r2SCAN+D4 gives Al1 H3 Li4 O2 (#166) a cell volume per atom of 8.0 Å^3/atom.
DFT (r2SCAN) predicts that Li1 Mg1 O4 P1 (#82) has an electronic contribution to the dielectric constant of 2.33, a lowest zone-center optical phonon frequency of 197 cm⁻¹ and a highest optical phonon frequency for q → 0 including the nonanalytic term of 1132 cm⁻¹.
DFT (r2SCAN) gives ScCoH3 (Cmcm) a cell volume per atom of 7.8 Å^3/atom.
DFT (r2SCAN) gives Ca2LaH7 (P3m1) a formation energy of -0.65 eV per atom.